Within r2SCAN meta-GGA, AcF3 [P63/mmc] is found to have an elastic shear modulus of 37 GPa and an elastic modulus of 100 GPa.
Within r²SCAN+U, MgNi7Si4O16 [#166] is found to have an elastic shear modulus of 112 GPa and an elastic modulus of 288 GPa.
LiCrF6 [#2] was studied in r²SCAN+U+rVV10, where its elastic shear modulus equals 13 GPa and its elastic modulus equals 32 GPa.
Within r2SCAN meta-GGA, La4Ni13Br [#166] is found to have an elastic shear modulus of 21 GPa and an elastic modulus of 56 GPa.
Within DFT (PBEsol), Sc2HfS4 [#65] is found to have an elastic shear modulus of 56 GPa and an elastic modulus of 136 GPa.
Within r2SCAN meta-GGA, Sr2TaO4 [#139] is found to have an elastic shear modulus of 67 GPa and an elastic modulus of 174 GPa.
Within r2SCAN meta-GGA, Y2MnSi4 [#38] is found to have an elastic shear modulus of 58 GPa and an elastic modulus of 141 GPa.
NiCuBe2 [#225] was studied in r2SCAN meta-GGA, where its elastic shear modulus equals 84 GPa and its elastic modulus equals 217 GPa.
AcB6 [P-6m2] was studied in r2SCAN meta-GGA, where its elastic shear modulus equals 65 GPa and its elastic modulus equals 165 GPa.
TiO2 [#14] was studied in r2SCAN meta-GGA, where its elastic shear modulus equals 104 GPa and its elastic modulus equals 270 GPa. When TiO2 (phase not stated) is measured, the Young's modulus is 290 GPa (ceramic). When TiO2 (rutile, P42/mnm) is measured, the shear modulus is 112.44 GPa (single crystal, 298 K, Hill average from single-crystal constants, ultrasonic pulse).
W9FeAl [#160] was studied in r2SCAN meta-GGA, where its elastic shear modulus equals 124 GPa and its elastic modulus equals 322 GPa.
Within r2SCAN meta-GGA, Ni3Be2 [#139] is found to have an elastic shear modulus of 114 GPa and an elastic modulus of 288 GPa.